Relaxed structures from a DFT study of NH2 adsorbed on bare Cu(110)

They can include metastable forms and reference structures, such as a clean host or a free molecule. Learned potentials proposed many of the starting structures, and made any amorphous part.

A slab (Cu72H2N), relaxed in r2SCAN+rVV10 with the first 24 atoms held:
75
Lattice="10.07 0 0 0 10.6809 0 0 0 23" pbc="T T F"
Cu 1.259 1.78 5
Cu 3.776 1.78 5
Cu 6.294 1.78 5
Cu 8.811 1.78 5
Cu 1.259 5.34 5
Cu 3.776 5.34 5
Cu 6.294 5.34 5
Cu 8.811 5.34 5
Cu 1.259 8.901 5
Cu 3.776 8.901 5
Cu 6.294 8.901 5
Cu 8.811 8.901 5
Cu 0 0 6.259
Cu 2.518 0 6.259
Cu 5.035 0 6.259
Cu 7.553 0 6.259
Cu 0 3.56 6.259
Cu 2.518 3.56 6.259
Cu 5.035 3.56 6.259
Cu 7.553 3.56 6.259
Cu 0 7.121 6.259
Cu 2.518 7.121 6.259
Cu 5.035 7.121 6.259
Cu 7.553 7.121 6.259
Cu 1.259 1.778 7.508
Cu 3.777 1.777 7.504
Cu 6.294 1.771 7.504
Cu 8.811 1.777 7.504
Cu 1.259 5.341 7.507
Cu 3.778 5.341 7.508
Cu 6.294 5.341 7.505
Cu 8.81 5.341 7.508
Cu 1.259 8.903 7.508
Cu 3.777 8.904 7.503
Cu 6.294 8.91 7.505
Cu 8.812 8.904 7.503
Cu -0.001 0 8.758
Cu 2.519 0 8.758
Cu 5.029 0 8.799
Cu 7.559 0 8.799
Cu 0.001 3.56 8.755
Cu 2.518 3.56 8.755
Cu 5.033 3.559 8.753
Cu 7.556 3.56 8.753
Cu 0.001 7.121 8.755
Cu 2.518 7.121 8.755
Cu 5.033 7.122 8.754
Cu 7.556 7.122 8.753
Cu 6.294 1.787 10.025
Cu 6.294 8.895 10.027
Cu 1.259 1.785 10.055
Cu 3.78 1.77 10.058
Cu 8.808 1.77 10.058
Cu 1.259 5.341 10.066
Cu 3.771 5.341 10.058
Cu 6.294 5.341 10.055
Cu 8.817 5.341 10.058
Cu 1.259 8.896 10.055
Cu 3.781 8.912 10.059
Cu 8.808 8.912 10.059
Cu 0.007 0 11.187
Cu 2.512 0 11.188
Cu 2.521 3.556 11.191
Cu 5.035 3.564 11.184
Cu 7.553 3.564 11.184
Cu 10.067 3.556 11.192
Cu 2.521 7.125 11.192
Cu 5.035 7.117 11.184
Cu 7.553 7.117 11.184
Cu 10.067 7.125 11.192
Cu 5.013 0.001 11.318
Cu 7.576 0.001 11.318
N 6.295 0.015 12.763
H 6.295 0.844 13.346
H 6.294 9.882 13.367

A slab (Cu72H2N), relaxed in rev-vdW-DF2 with the first 24 atoms held:
75
Lattice="10.204 0 0 0 10.8229 0 0 0 23.3059" pbc="T T F"
Cu 1.276 1.804 5.066
Cu 3.826 1.804 5.066
Cu 6.378 1.804 5.066
Cu 8.928 1.804 5.066
Cu 1.276 5.411 5.066
Cu 3.826 5.411 5.066
Cu 6.378 5.411 5.066
Cu 8.928 5.411 5.066
Cu 1.276 9.019 5.066
Cu 3.826 9.019 5.066
Cu 6.378 9.019 5.066
Cu 8.928 9.019 5.066
Cu 0 0 6.342
Cu 2.551 0 6.342
Cu 5.102 0 6.342
Cu 7.653 0 6.342
Cu 0 3.607 6.342
Cu 2.551 3.607 6.342
Cu 5.102 3.607 6.342
Cu 7.653 3.607 6.342
Cu 0 7.216 6.342
Cu 2.551 7.216 6.342
Cu 5.102 7.216 6.342
Cu 7.653 7.216 6.342
Cu 1.276 1.802 7.609
Cu 3.827 1.8 7.605
Cu 6.378 1.794 7.605
Cu 8.928 1.8 7.605
Cu 1.276 5.411 7.608
Cu 3.828 5.411 7.609
Cu 6.378 5.411 7.606
Cu 8.928 5.411 7.609
Cu 1.276 9.021 7.61
Cu 3.827 9.023 7.605
Cu 6.378 9.029 7.605
Cu 8.928 9.023 7.605
Cu 2.553 0 8.871
Cu 5.096 0 8.916
Cu 7.659 0 8.916
Cu 10.203 0 8.871
Cu 0 3.607 8.869
Cu 2.551 3.607 8.869
Cu 5.099 3.607 8.866
Cu 7.657 3.607 8.866
Cu 0 7.215 8.868
Cu 2.551 7.215 8.868
Cu 5.099 7.215 8.866
Cu 7.657 7.215 8.866
Cu 1.276 1.809 10.186
Cu 3.831 1.792 10.191
Cu 6.378 1.811 10.155
Cu 8.925 1.792 10.191
Cu 1.276 5.411 10.197
Cu 3.822 5.411 10.19
Cu 6.378 5.411 10.187
Cu 8.934 5.411 10.19
Cu 1.276 9.013 10.186
Cu 3.831 9.03 10.191
Cu 6.378 9.012 10.154
Cu 8.925 9.03 10.191
Cu 0.008 0 11.335
Cu 2.543 0 11.335
Cu 2.555 3.603 11.341
Cu 5.102 3.61 11.332
Cu 7.653 3.61 11.332
Cu 10.201 3.603 11.341
Cu 2.555 7.22 11.341
Cu 5.102 7.213 11.332
Cu 7.653 7.213 11.332
Cu 10.201 7.22 11.341
Cu 5.074 -0.001 11.469
Cu 7.681 -0.001 11.469
N 6.378 -0.001 12.911
H 6.378 0.828 13.51
H 6.378 9.993 13.509

A slab (Cu72H2N), relaxed in vdW-DF2 with the first 24 atoms held:
75
Lattice="10.6168 0 0 0 11.2608 0 0 0 24.2489" pbc="T T F"
Cu 1.327 1.877 5.271
Cu 3.981 1.877 5.271
Cu 6.636 1.877 5.271
Cu 9.289 1.877 5.271
Cu 1.327 5.63 5.271
Cu 3.981 5.63 5.271
Cu 6.636 5.63 5.271
Cu 9.289 5.63 5.271
Cu 1.327 9.384 5.271
Cu 3.981 9.384 5.271
Cu 6.636 9.384 5.271
Cu 9.289 9.384 5.271
Cu 0 0 6.599
Cu 2.655 0 6.599
Cu 5.308 0 6.599
Cu 7.963 0 6.599
Cu 0 3.753 6.599
Cu 2.655 3.753 6.599
Cu 5.308 3.753 6.599
Cu 7.963 3.753 6.599
Cu 0 7.508 6.599
Cu 2.655 7.508 6.599
Cu 5.308 7.508 6.599
Cu 7.963 7.508 6.599
Cu 1.327 1.875 7.924
Cu 3.983 1.87 7.92
Cu 6.636 1.861 7.917
Cu 9.289 1.87 7.92
Cu 1.327 5.63 7.923
Cu 3.981 5.63 7.921
Cu 6.636 5.63 7.919
Cu 9.291 5.63 7.921
Cu 1.327 9.386 7.924
Cu 3.983 9.391 7.92
Cu 6.636 9.399 7.916
Cu 9.289 9.391 7.92
Cu 2.657 0 9.218
Cu 10.615 0 9.218
Cu 0 3.754 9.218
Cu 2.655 3.754 9.218
Cu 5.303 3.755 9.212
Cu 7.969 3.755 9.212
Cu 0 7.507 9.218
Cu 2.655 7.507 9.218
Cu 5.303 7.506 9.212
Cu 7.969 7.506 9.212
Cu 5.304 0 9.29
Cu 7.968 0 9.291
Cu 1.327 1.887 10.613
Cu 3.989 1.858 10.625
Cu 6.636 1.884 10.563
Cu 9.283 1.858 10.625
Cu 1.327 5.63 10.632
Cu 3.978 5.63 10.621
Cu 6.636 5.63 10.617
Cu 9.293 5.63 10.621
Cu 1.327 9.374 10.613
Cu 3.989 9.403 10.625
Cu 6.636 9.376 10.563
Cu 9.283 9.403 10.624
Cu 0.018 0 11.772
Cu 2.636 0 11.772
Cu 2.661 3.747 11.779
Cu 5.311 3.748 11.769
Cu 7.96 3.748 11.769
Cu 10.611 3.747 11.779
Cu 2.661 7.514 11.779
Cu 5.311 7.512 11.768
Cu 7.96 7.512 11.768
Cu 10.611 7.514 11.779
Cu 5.24 -0.001 11.961
Cu 8.032 -0.001 11.961
N 6.636 -0.001 13.388
H 6.636 0.82 13.991
H 6.636 10.439 13.99

A slab (Cu72H2N), relaxed in RPBE with the first 24 atoms held:
75
Lattice="10.3882 0 0 0 11.0184 0 0 0 23.7268" pbc="T T F"
Cu 1.299 1.836 5.158
Cu 3.895 1.836 5.158
Cu 6.493 1.836 5.158
Cu 9.089 1.836 5.158
Cu 1.299 5.509 5.158
Cu 3.895 5.509 5.158
Cu 6.493 5.509 5.158
Cu 9.089 5.509 5.158
Cu 1.299 9.182 5.158
Cu 3.895 9.182 5.158
Cu 6.493 9.182 5.158
Cu 9.089 9.182 5.158
Cu 0 0 6.457
Cu 2.598 0 6.457
Cu 5.194 0 6.457
Cu 7.792 0 6.457
Cu 0 3.672 6.457
Cu 2.598 3.672 6.457
Cu 5.194 3.672 6.457
Cu 7.792 3.672 6.457
Cu 0 7.346 6.457
Cu 2.598 7.346 6.457
Cu 5.194 7.346 6.457
Cu 7.792 7.346 6.457
Cu 1.299 1.834 7.74
Cu 3.897 1.831 7.738
Cu 6.493 1.825 7.737
Cu 9.089 1.831 7.738
Cu 1.299 5.509 7.741
Cu 3.896 5.509 7.74
Cu 6.493 5.509 7.737
Cu 9.09 5.509 7.74
Cu 1.299 9.184 7.741
Cu 3.896 9.187 7.737
Cu 6.493 9.193 7.736
Cu 9.089 9.187 7.737
Cu 2.599 0 9.027
Cu 10.387 0 9.027
Cu 0 3.671 9.025
Cu 2.598 3.671 9.025
Cu 5.19 3.672 9.021
Cu 7.795 3.672 9.021
Cu 0 7.347 9.025
Cu 2.598 7.347 9.025
Cu 5.19 7.346 9.021
Cu 7.795 7.346 9.021
Cu 5.189 0 9.081
Cu 7.797 0 9.081
Cu 6.493 1.847 10.33
Cu 6.493 9.171 10.329
Cu 1.299 1.841 10.365
Cu 3.903 1.823 10.372
Cu 9.083 1.823 10.372
Cu 1.299 5.509 10.376
Cu 3.89 5.509 10.367
Cu 6.493 5.509 10.362
Cu 9.096 5.509 10.367
Cu 1.299 9.177 10.365
Cu 3.903 9.196 10.372
Cu 9.083 9.196 10.372
Cu 0.007 0 11.526
Cu 2.591 0 11.526
Cu 2.601 3.668 11.532
Cu 5.194 3.679 11.523
Cu 7.792 3.679 11.523
Cu 10.385 3.668 11.532
Cu 5.194 7.339 11.523
Cu 7.792 7.339 11.523
Cu 2.601 7.35 11.532
Cu 10.385 7.35 11.532
Cu 5.174 -0.001 11.684
Cu 7.812 -0.001 11.684
N 6.493 -0.001 13.149
H 6.493 0.825 13.749
H 6.493 10.191 13.748
